Simulation summary

r2SCAN-D4/SMD//B3LYP-D4 gives the aqueous cleavage of the Si-N bond of SiF3-NHSi(OH)3 (a cluster model of silicon nitride) by HF (3 further explicit waters, etchant at 1 mol/L, associative path) (remark: this method missed its lab check) a Gibbs free energy of the third intermediate (adduct) relative to the separated reactants at 25 °C of -54.2 kJ/mol, a Gibbs free energy change at 25 °C on going from the separated reactants to transition state 4 (breaking of the Si-N bond) of -25.1 kJ/mol and a Gibbs free energy of the product complex relative to the separated reactants at 25 °C of -77.2 kJ/mol.

ωB97M-V/SMD//B3LYP-D4 predicts that the aqueous Sn–O cleavage reaction between NH2OH (reacting at its O site) and Sn(OH)3-OSn(OH)3 (a molecular model of SnO2) (extra explicit waters: 3, etchant: 1 M, path: new group binds to the metal first) (remark: this method missed its lab check; includes the metal's uptake of water; the metal may hold too few waters; forms with a further bridge, which can be much lower, were left out) has a Gibbs energy ΔG at 25 °C of the third intermediate referenced to the separated reactants (uncleaved bond, new ligand other than water at the metal centre) of -50.7 kJ/mol and a Gibbs free energy of the product complex relative to the separated reactants at 25 °C of -50.1 kJ/mol.

ωB97M-V/SMD//B3LYP-D4 gives the aqueous cleavage of the Si-N bond of Si(NH2)2F-NHSiH3 (a cluster model of silicon nitride) by HF2⁻ (2 further explicit waters, etchant at 1 mol/L, associative path) (remark: this method missed its lab check) a Gibbs free energy of the third intermediate (adduct) relative to the separated reactants at 25 °C of -18.3 kJ/mol, a ΔG for forming the fourth intermediate, an adduct, from the isolated reactants at 25 °C of 10.5 kJ/mol, a G_rel (TS5, H transfer, 25 °C, zero at separated reactants) of 18.8 kJ/mol, a relative free energy ΔG of the adduct IM5 at 25 °C (separated reactants taken as zero) of 15.4 kJ/mol, a Gibbs energy of the sixth activated complex (Si-N cleavage) minus the summed Gibbs energies of the isolated reactants at 25 °C of 15.5 kJ/mol and a Gibbs free energy of the product complex relative to the separated reactants at 25 °C of -48.5 kJ/mol.

ωB97M-V/C-PCM//B3LYP-D4 gives the H3PO4-induced splitting of the Si–N bond in a water-solvated silicon nitride cluster (Si(NH2)2F-NHSiH3) (1 further explicit water, etchant at 1 mol/L, associative path) (remark: this method missed its lab check) a Gibbs free energy of the third intermediate (adduct) relative to the separated reactants at 25 °C of -52.8 kJ/mol, a ΔG for forming the fourth intermediate, an adduct, from the isolated reactants at 25 °C of -71.2 kJ/mol, a relative free energy ΔG of the adduct IM5 at 25 °C (separated reactants taken as zero) of -78.0 kJ/mol, a Gibbs energy of the sixth activated complex (Si-N cleavage) minus the summed Gibbs energies of the isolated reactants at 25 °C of -56.8 kJ/mol and a Gibbs free energy of the product complex relative to the separated reactants at 25 °C of -79.5 kJ/mol.

r2SCAN-D4/SMD//B3LYP-D4 gives the H3PO4-induced splitting of the Si–N bond in a water-solvated silicon nitride cluster (Si(NH2)3-NHSiH3) (3 added explicit waters, c(etchant) = 1 mol/L, along the associative path) (remark: this method missed its lab check) a Gibbs free energy of the third intermediate (adduct) relative to the separated reactants at 25 °C of -39.5 kJ/mol, a ΔG(isolated reactants → TS4 with 2 H transfers) at 25 °C of -35.4 kJ/mol, a ΔG for forming the fourth intermediate, an adduct, from the isolated reactants at 25 °C of -54.8 kJ/mol, a free-energy difference at 25 °C (fifth transition state, with Si–N cleavage, minus separated reactants) of -33.5 kJ/mol and a Gibbs free energy of the product complex relative to the separated reactants at 25 °C of -102.7 kJ/mol.

r2SCAN-D4/SMD//B3LYP-D4 gives the aqueous cleavage of the Si-O bond of SiF3-OAs(OH)2 (a cluster model of arsenic-doped oxide) by water (helped by H3PO4) (3 added explicit waters, c(etchant) = 1 mol/L, along the associative path) (remark: this method missed its lab check) a Gibbs free energy of the third intermediate (adduct) relative to the separated reactants at 25 °C of 19.5 kJ/mol and a Gibbs free energy of the product complex relative to the separated reactants at 25 °C of 23.1 kJ/mol.

LC-ωPBE-D3(BJ)/SMD//B3LYP-D4 gives Ge-N cleavage by F⁻(aq) in Ge(OH)3-NH2 (oxidized Ge nitride surface, cluster model) (3 added explicit waters, c(etchant) = 1 mol/L, along the associative path) (remark: this method missed its lab check) a Gibbs free energy of the third intermediate (adduct) relative to the separated reactants at 25 °C of 28.6 kJ/mol, a Gibbs free energy change at 25 °C on going from the separated reactants to transition state 4 (breaking of the Ge-N bond) of 46.1 kJ/mol and a Gibbs free energy of the product complex relative to the separated reactants at 25 °C of -0.2 kJ/mol.

ωB97M-V/SMD//B3LYP-D4 gives Ga-O bond scission by aqueous HF2⁻ in Ga(OH)2(H2O)-OSi(OH)3 (a model cluster for Ga silicate) (extra explicit waters: 3, etchant: 1 M, path: new group binds to the metal first) (remark: this method missed its lab check; includes the metal's uptake of water; the metal may hold too few waters; forms with a further bridge, which can be much lower, were left out) a Gibbs energy ΔG at 25 °C of the third intermediate referenced to the separated reactants (uncleaved bond, new ligand other than water at the metal centre) of -31.6 kJ/mol, a Gibbs free energy change at 25 °C on going from the separated reactants to transition state 4 (breaking of the Ga-O bond) of -26.9 kJ/mol and a Gibbs free energy of the product complex relative to the separated reactants at 25 °C of -31.9 kJ/mol.

DLPNO-CCSD(T)/CBS//B3LYP-D4 plus ωB97M-V/SMD solvation predicts that the HF-induced splitting of the Si–N bond in a water-solvated silicon nitride cluster (SiF3-NHSiH3) (3 added explicit waters, c(etchant) = 1 mol/L, along the associative path) (remark: this method missed its lab check) has a Gibbs free energy of the third intermediate (adduct) relative to the separated reactants at 25 °C of -41.1 kJ/mol, a relative Gibbs free energy of transition state 4 at 25 °C (Si–N bond cleavage and H transfer, separated reactants = 0) of 6.1 kJ/mol and a Gibbs free energy of the product complex relative to the separated reactants at 25 °C of -58.8 kJ/mol.

r2SCAN-D4/SMD//B3LYP-D4 gives In-As cleavage by aqueous acetic acid in an In(OH)2(H2O)-AsH2 cluster representing InAs (extra explicit waters: 3, etchant: 1 M, path: new group binds to the metal first) (remark: this method missed its lab check; includes the metal's uptake of water; the metal may hold too few waters) a Gibbs energy ΔG at 25 °C of the third intermediate referenced to the separated reactants (uncleaved bond, new ligand other than water at the metal centre) of -1.4 kJ/mol and a Gibbs free energy of the product complex relative to the separated reactants at 25 °C of -7.7 kJ/mol.

ωB97M-V/SMD//B3LYP-D4 gives the aqueous reaction Si(OH)3-NH2 + F⁻ (Si–N cleavage, SiN_x cluster model) (3 added explicit waters, c(etchant) = 1 mol/L, along the associative path) (remark: this method missed its lab check) a Gibbs free energy of the third intermediate (adduct) relative to the separated reactants at 25 °C of 8.9 kJ/mol, a Gibbs free energy change at 25 °C on going from the separated reactants to transition state 4 (breaking of the Si-N bond) of 15.5 kJ/mol and a Gibbs free energy of the product complex relative to the separated reactants at 25 °C of -18.5 kJ/mol.

ωB97M-V/C-PCM//B3LYP-D4 gives Si–C bond cleavage in the SiC or SiCO cluster model Si(OH)F2-CH2SiH3 by HF2⁻ in aqueous solution (3 added explicit waters, c(etchant) = 1 mol/L, along the associative path) (remark: this method missed its lab check) a Gibbs free energy of the third intermediate (adduct) relative to the separated reactants at 25 °C of 8.8 kJ/mol, a Gibbs energy of the fourth transition state relative to the separated reactants (Si-C breaks and H transfer, 25 °C) of 113.1 kJ/mol and a Gibbs free energy of the product complex relative to the separated reactants at 25 °C of -101.1 kJ/mol.

LC-ωPBE-D3(BJ)/SMD//B3LYP-D4 gives the silicon nitride wet-etch step in which aqueous HF with acetic acid breaks the Si-N bond of the model cluster SiF3-NHSiH3 (3 additional explicit water molecules, 1 M preassociated etchant, associative pathway) (remark: this method missed its lab check) a Gibbs free energy of the third intermediate (adduct) relative to the separated reactants at 25 °C of -57.2 kJ/mol, a relative Gibbs free energy of transition state 4 at 25 °C (Si–N bond cleavage and H transfer, separated reactants = 0) of -12.2 kJ/mol and a Gibbs free energy of the product complex relative to the separated reactants at 25 °C of -61.2 kJ/mol.

PBE0-D3(BJ)/SMD//B3LYP-D4 predicts that the aqueous cleavage of the Si-N bond of Si(OH)3-NHCH3 (a cluster model of SiCN) by F⁻ (3 further explicit waters, etchant at 1 mol/L, associative path) (remark: this method missed its lab check) has a Gibbs free energy of the third intermediate (adduct) relative to the separated reactants at 25 °C of 4.7 kJ/mol, a Gibbs free energy change at 25 °C on going from the separated reactants to transition state 4 (breaking of the Si-N bond) of 16.8 kJ/mol and a Gibbs free energy of the product complex relative to the separated reactants at 25 °C of -8.7 kJ/mol.

r2SCAN-D4/SMD//B3LYP-D4 gives the aqueous cleavage of the Si-O bond of SiF3-OSi(CH3)3 (a cluster model of a silylated oxide or low-k film) by water (associative reaction in pure water with 3 more waters included explicitly) (remark: this method missed its lab check) a Gibbs free energy of the third intermediate (adduct) relative to the separated reactants at 25 °C of 23.5 kJ/mol, a Gibbs free energy change at 25 °C on going from the separated reactants to transition state 4 (breaking of the Si-O bond) of 39.1 kJ/mol and a Gibbs free energy of the product complex relative to the separated reactants at 25 °C of 19.9 kJ/mol.

ωB97M-V/SMD//B3LYP-D4 predicts that the breaking of the Si-N bond in a cluster model of SiCN, Si(NH2)3-N(CH3)SiH3, on reaction with H3PO4 in the aqueous phase (3 added explicit waters, c(etchant) = 1 mol/L, along the associative path) (remark: this method missed its lab check) has a Gibbs free energy of the third intermediate (adduct) relative to the separated reactants at 25 °C of -54.9 kJ/mol, a Gibbs free energy change at 25 °C on going from the separated reactants to transition state 4 (breaking of the Si-N bond) of -33.8 kJ/mol and a Gibbs free energy of the product complex relative to the separated reactants at 25 °C of -54.7 kJ/mol.

PBE0-D3(BJ)/SMD//B3LYP-D4 predicts that HF2⁻ attack on a Ge(OH)2F-SiH3 cluster representing SiGe with Ge–Si bond rupture in aqueous medium (3 added explicit waters, c(etchant) = 1 mol/L, along the associative path) (remark: this method missed its lab check) has a free-energy change for forming the third intermediate (cleaved bond, new group at the reaction centre) from the separated reactants at 25 °C of 137.7 kJ/mol, a ΔG(isolated reactants → TS4 with 2 H transfers) at 25 °C of 138.6 kJ/mol and a Gibbs free energy of the product complex relative to the separated reactants at 25 °C of -6.7 kJ/mol.

r2SCAN-D4/SMD//B3LYP-D4 predicts that hydrolysis of the Si–N bond in the SiCN cluster model Si(NH2)3-NHSi(CH3)3 by H2O in aqueous solution (associative reaction in pure water with 3 more waters included explicitly) (remark: this method missed its lab check) has a Gibbs free energy of the third intermediate (adduct) relative to the separated reactants at 25 °C of -3.4 kJ/mol, a Gibbs free energy change at 25 °C on going from the separated reactants to transition state 4 (breaking of the Si-N bond) of 4.4 kJ/mol and a Gibbs free energy of the product complex relative to the separated reactants at 25 °C of -54.2 kJ/mol.

PBE0-D3(BJ)/SMD//B3LYP-D4 gives the aqueous cleavage of the Si-N bond of Si(NH2)3-NHSi(NH2)3 (a cluster model of silicon nitride) by HF with H3O⁺ (3 further explicit waters, etchant at 1 mol/L, its parts already together, associative path) (remark: this method missed its lab check) a Gibbs free energy of the third intermediate (adduct) relative to the separated reactants at 25 °C of -102.4 kJ/mol, a ΔG_TS4 relative to the sum of the isolated reactants (H transfer, T = 25 °C) of -102.5 kJ/mol, a ΔG for forming the fourth intermediate, an adduct, from the isolated reactants at 25 °C of -125.5 kJ/mol, a G_rel (TS5, H transfer, 25 °C, zero at separated reactants) of -124.5 kJ/mol, a relative free energy ΔG of the adduct IM5 at 25 °C (separated reactants taken as zero) of -164.1 kJ/mol and a Gibbs free energy of intermediate 6 (adduct) relative to the separated reactants at 25 °C of -129.9 kJ/mol.

LC-ωPBE-D3(BJ)/SMD//B3LYP-D4 predicts that aqueous Si-O scission with the HF/H3O⁺ pair as the etchant (Si(OSiH3)(OH)2-OSiH3 cluster for SiO2) (3 additional explicit water molecules, 1 M preassociated etchant, associative pathway) (remark: this method missed its lab check) has a Gibbs free energy of the third intermediate (adduct) relative to the separated reactants at 25 °C of 38.5 kJ/mol, a Gibbs free energy change at 25 °C on going from the separated reactants to transition state 4 (breaking of the Si-O bond) of 48.0 kJ/mol and a Gibbs free energy of the product complex relative to the separated reactants at 25 °C of 25.9 kJ/mol.

ωB97M-V/C-PCM//B3LYP-D4 predicts that the aqueous cleavage of the Si-N bond of Si(NH2)2(OH)-NHSiH3 (a cluster model of silicon nitride) by HCl (3 further explicit waters, etchant at 1 mol/L, its parts already together, associative path) (remark: this method missed its lab check) has a Gibbs free energy of the third intermediate (adduct) relative to the separated reactants at 25 °C of 8.6 kJ/mol, a Gibbs energy of the fourth transition state relative to the separated reactants (Si-N breaks and Si-Cl breaks, 25 °C) of 15.2 kJ/mol and a Gibbs free energy of the product complex relative to the separated reactants at 25 °C of -44.6 kJ/mol.

PBE0-D3(BJ)/SMD//B3LYP-D4 predicts that H3PO4-promoted Si–N hydrolysis of SiH(NH2)2-NHSiH3 (H-rich nitride/polysilazane cluster model) in water (3 added explicit waters, c(etchant) = 1 mol/L, along the associative path) (remark: this method missed its lab check) has a Gibbs free energy of the third intermediate (adduct) relative to the separated reactants at 25 °C of -39.0 kJ/mol, a ΔG for forming the fourth intermediate, an adduct, from the isolated reactants at 25 °C of -50.4 kJ/mol, a free-energy difference at 25 °C (fifth transition state, with Si–O cleavage, minus separated reactants) of -27.3 kJ/mol, a relative free energy ΔG of the adduct IM5 at 25 °C (separated reactants taken as zero) of -66.7 kJ/mol, a Gibbs free energy of intermediate 6 (adduct) relative to the separated reactants at 25 °C of -24.4 kJ/mol and a ΔG(INT7) vs. separated reactants (adduct, 25 °C) of -48.3 kJ/mol.

ωB97M-V/C-PCM//B3LYP-D4 gives the aqueous cleavage of the Si-N bond of SiF3-NHSiH3 (a cluster model of silicon nitride) by HF with H3PO4 (3 further explicit waters, etchant at 1 mol/L, its parts already together, associative path) (remark: this method missed its lab check) a Gibbs free energy of the third intermediate (adduct) relative to the separated reactants at 25 °C of -42.7 kJ/mol and a Gibbs free energy of the product complex relative to the separated reactants at 25 °C of -37.7 kJ/mol.

ωB97M-V/C-PCM//B3LYP-D4 gives the aqueous cleavage of the Si-N bond of SiF3-N(SiH3)2 (a cluster model of silicon nitride) by HF with H3PO4 (3 further explicit waters, etchant at 1 mol/L, its parts already together, associative path) (remark: this method missed its lab check) a Gibbs free energy of the third intermediate (adduct) relative to the separated reactants at 25 °C of -17.3 kJ/mol, a Gibbs free energy change at 25 °C on going from the separated reactants to transition state 4 (breaking of the Si-N bond) of 3.8 kJ/mol and a Gibbs free energy of the product complex relative to the separated reactants at 25 °C of -28.7 kJ/mol.

r2SCAN-D4/SMD//B3LYP-D4 gives the aqueous cleavage of the Hf-O bond of Hf(OH)3-OZr(OH)3 (a cluster model of doped or mixed HfO2) by H2O2 (keeping its O-O bond) (3 further explicit waters, etchant at 1 mol/L, a path on which the metal first binds the new group) (remark: this method missed its lab check; includes the metal's uptake of water; the metal may hold too few waters; forms with a further bridge, which can be much lower, were left out) a Gibbs energy ΔG at 25 °C of the third intermediate referenced to the separated reactants (uncleaved bond, new ligand other than water at the metal centre) of -96.2 kJ/mol, a ΔG(isolated reactants → TS4 with 2 H transfers) at 25 °C of -58.6 kJ/mol, a Gibbs energy of the fourth intermediate relative to the separated reactants (with the bond whole and a new group other than water on the metal, 25 °C) of -51.3 kJ/mol, a free-energy difference at 25 °C (fifth transition state, with Hf–O cleavage, minus separated reactants) of -43.1 kJ/mol and a Gibbs free energy of the product complex relative to the separated reactants at 25 °C of -65.9 kJ/mol.

ωB97M-V/SMD//B3LYP-D4 predicts that the aqueous cleavage of the Si-N bond of SiF3-N(SiH3)2 (a cluster model of silicon nitride) by H2F3⁻ (3 further explicit waters, etchant at 1 mol/L, associative path) (remark: this method missed its lab check) has a Gibbs free energy of the third intermediate (adduct) relative to the separated reactants at 25 °C of -69.7 kJ/mol and a Gibbs free energy of the product complex relative to the separated reactants at 25 °C of -76.4 kJ/mol.

ωB97M-V/SMD//B3LYP-D4 gives the breaking of the Si-O bond in a cluster model of SiO2, Si(OSiH3)F2-OSiH3, on reaction with NH3 in the aqueous phase (3 added explicit waters, c(etchant) = 1 mol/L, along the associative path) (remark: this method missed its lab check) a Gibbs free energy of the third intermediate (adduct) relative to the separated reactants at 25 °C of 42.2 kJ/mol, a Gibbs free energy change at 25 °C on going from the separated reactants to transition state 4 (breaking of the Si-O bond) of 46.7 kJ/mol and a Gibbs free energy of the product complex relative to the separated reactants at 25 °C of 23.0 kJ/mol.

ωB97M-V/SMD//B3LYP-D4 gives the aqueous cleavage of the Si-O bond of Si(OSi(OH)3)F2-OSi(OH)3 (a cluster model of SiO2) by F⁻ (3 added explicit waters, c(etchant) = 1 mol/L, along the associative path) (remark: this method missed its lab check) a Gibbs free energy of the third intermediate (adduct) relative to the separated reactants at 25 °C of 28.6 kJ/mol, a ΔG for forming the fourth intermediate, an adduct, from the isolated reactants at 25 °C of 20.8 kJ/mol, a relative free energy ΔG of the adduct IM5 at 25 °C (separated reactants taken as zero) of 19.5 kJ/mol and a Gibbs free energy of the product complex relative to the separated reactants at 25 °C of -10.6 kJ/mol.

ωB97M-V/SMD//B3LYP-D4 gives Si–C bond cleavage by aqueous HF2⁻ in the low-k organosilicate cluster model Si(OH)F2-CH3 (3 added explicit waters, c(etchant) = 1 mol/L, along the associative path) (remark: this method missed its lab check) a Gibbs free energy of the third intermediate (adduct) relative to the separated reactants at 25 °C of 15.0 kJ/mol, a Gibbs energy of the fourth transition state relative to the separated reactants (Si-C breaks and H transfer, 25 °C) of 122.2 kJ/mol and a Gibbs free energy of the product complex relative to the separated reactants at 25 °C of -104.8 kJ/mol.

ωB97M-V/SMD//B3LYP-D4 gives the aqueous cleavage of the Sn-O bond of Sn(OH)3-OSn(OH)3 (a cluster model of SnO2) by oxalic acid (3 further explicit waters, etchant at 1 mol/L, a path on which the metal first binds the new group) (remark: this method missed its lab check; includes the metal's uptake of water; the metal may hold too few waters; forms with a further bridge, which can be much lower, were left out) a Gibbs energy ΔG at 25 °C of the third intermediate referenced to the separated reactants (uncleaved bond, new ligand other than water at the metal centre) of -154.5 kJ/mol and a Gibbs free energy of the product complex relative to the separated reactants at 25 °C of -108.0 kJ/mol.

ωB97M-V/SMD//B3LYP-D4 predicts that the aqueous cleavage of the Si-O bond of SiF3-OSiH3 (a cluster model of SiO2) by water (helped by NH4⁺) (3 added explicit waters, c(etchant) = 1 mol/L, along the associative path) (remark: this method missed its lab check) has a Gibbs free energy of the third intermediate (adduct) relative to the separated reactants at 25 °C of 35.2 kJ/mol, a Gibbs free energy change at 25 °C on going from the separated reactants to transition state 4 (breaking of the Si-O bond) of 41.2 kJ/mol and a Gibbs free energy of the product complex relative to the separated reactants at 25 °C of 33.8 kJ/mol.

ωB97M-V/SMD//B3LYP-D4 gives HF-induced Si–N scission of Si(OSiH3)2(NH2)-NHSiH3 (SiON cluster model) in water (3 added explicit waters, c(etchant) = 1 mol/L, along the associative path) (remark: this method missed its lab check) a Gibbs free energy of the third intermediate (adduct) relative to the separated reactants at 25 °C of -42.8 kJ/mol, a Gibbs free energy change at 25 °C on going from the separated reactants to transition state 4 (breaking of the Si-N bond) of -28.8 kJ/mol and a Gibbs free energy of the product complex relative to the separated reactants at 25 °C of -66.9 kJ/mol.